compound & symmetry & case & functional & remark & result \\
\hline
triclinic europium orthoborate & - & - & r²SCAN & - & hole mass (at 14° from [1−1−1]) 1.8 m_e; hole mass (at 14° from [01−1]) 4.7 m_e; hole mass (at 14° from [111]) 10 m_e \\
delta′-Ti2N & I41/amd & - & r²SCAN & metallic, and in good metals electrons carry most of the heat & electronic thermal conductivity by Wiedemann Franz at 300 K 19 W/(m K); bulk over shear modulus 1.68; longitudinal sound speed 8.46 km/s; transverse sound speed 4.87 km/s; mean sound speed 5.41 km/s; Debye temperature 693 K; minimum lattice thermal conductivity 1.9 W/(m K) \\
AgPd2Ca & P4/mmm & - & r²SCAN & - & wavelength (dip in reflectance) 480 nm; reflectance (dip in reflectance) 41 % \\
GaInTl2Cl6 & R-3 & - & r²SCAN+rVV10 shifted to the HSE06 gap & - & refractive index at 589 nm (across c) 2.15; refractive index at 589 nm (along c) 2.07 \\
ZnIr4La2P3 & P-4m2 & - & r²SCAN & - & unscreened plasma energy of free electrons 3.14 eV; least unscreened plasma energy over polarisations 1.97 eV; lowest plasmon 16.53 eV; sunlight absorbed by an opaque piece 51 %; daylight through a 10 nm film 26 %; width of hyperbolic range 0.00 eV \\
Cd2BiTlO6 & P2_1/c & - & r²SCAN & - & electrons per atom (filled shells, Bi 6p) 1.1; band centre from the valence band top (filled shells, Bi 6p) -3.76 eV; electrons per atom (filled shells, Cd 4d) 9.9; band centre from the valence band top (filled shells, Cd 4d) -6.26 eV; electrons per atom (filled shells, O 2p) 5.1; band centre from the valence band top (filled shells, O 2p) -1.90 eV \\
ScYS2 & R3m & - & r²SCAN & - & energy of formation -2.2 eV per atom \\
RuZr3N & Cmcm & Mössbauer hyperfine parameters of 99Ru & r²SCAN & - & isomer shift against Ru metal (Ru) 0.16 mm/s; quadrupole coupling (Ru) 0.55 mm/s; field gradient Vzz (Ru) 7.08 ×10²¹ V/m²; field gradient's asymmetry (Ru) 0.79 \\
BiGa2In6 & C2/m & - & r²SCAN & - & energy of formation 0.1 eV per atom \\
Al2GaTi2 & P4/m & - & r²SCAN & - & computed band gap 0.0 eV \\
AlCuFeTi & F-43m & - & r²SCAN & - & nearest neighbours (Fe–Al) 2.58 Å; nearest neighbours (Ti–Cu) 2.58 Å; nearest neighbours (Ti–Fe) 2.58 Å \\
NiMgY2 & P4/mmm & - & r²SCAN & - & width of hyperbolic range 0.00 eV; mean interband ε2 from 800 to 2500 nm 31 \\
Sc4C2Sb & Cmcm & - & r²SCAN & - & mean Bader charge (Sc) 1.56 e; mean Bader charge (C) -2.23 e; mean Bader charge (Sb) -1.73 e \\
RuEuB4 & Pbam & - & r²SCAN & - & resistivity times mean free path along worst axis 50.2 ×10⁻¹⁶ Ω m²; spin polarisation of current -21 % \\
FeWV2 & Pmma & - & r²SCAN & - & volume 14 Å³ per atom \\
AgPtCa6Sr2 & Fm-3m & - & r²SCAN & - & plasma frequency 3.30 eV; rms Fermi velocity 5.10 ×10⁵ m/s; resistivity times mean free path 24.7 ×10⁻¹⁶ Ω m²; spin polarisation of current -8 % \\